DFT results

DFT (PBEsol) run on CsScSe2 in R-3m finished: formation energy = -1.61 eV/atom
PET-OMAD-S (machine-learned potential) run on Mg2Y3In in P-3m1 finished: formation energy = -0.28 eV/atom
HSE06 hybrid DFT run on 4H-ZnS in P6_3mc finished: calculated band gap = 3.29 eV; vs measured: band gap = 3.85 eV (4H)
WC run on Co5Pd in P-3m1 finished: net magnetic moment = 1.45 μB/atom
SOGGA run on Ru2CoAl4 in R-3m, +1% uniaxial strain along [11-20] finished: density of states within about 0.2 eV of the Fermi level = 0.510 states/eV per atom, energy relative to the unstrained cell = 0.869 meV/atom, uniaxial stress, positive in tension = 2.084 GPa
HSE03 run on Ti4Co7Ni in P2/m finished: volume = 11.8 Å³/atom
DFT-LDA run on NbNi2Si3 in P-4m2, on the lattice of VNi2Si3 finished: density of states within about 0.2 eV of the Fermi level = 0.460 states/eV per atom
rev-vdW-DF2 run on LaSc2Ga3 in P4/mmm, +1.6% biaxial strain in the (001) plane, other dimensions held finished: calculated band gap = 0.00 eV
HSE06 hybrid DFT run on wurtz-kesterite Ag2ZnSiS4, -1% uniaxial strain along [001] finished: lattice constant a = 6.433 Å, lattice constant b = 6.627 Å, lattice constant c = 10.11 Å, density = 4.305 g/cm³, mean distance to the nearest neighbour = 2.263 Å, shortest distance from Ag to its first shell of neighbours = 2.533 Å; vs measured: unstrained Ag2ZnSiS4 (monoclinic, Pc): density = 4.366 g/cm³ (calculated from X-ray cell)
DFT (PBEsol) run on YHfZn4 in P4/mmm finished: volume = 17.2 Å³/atom
DFT (PBEsol) run on Cu2Tl2Se3S in C2, at 4 GPa finished: volume = 22.8 Å³/atom
PET-OMat-S (machine-learned potential) run on Mg2HgZn2Te5 in R3m finished: lowest optical phonon at the zone centre (negative if imaginary) = 20.02 cm⁻¹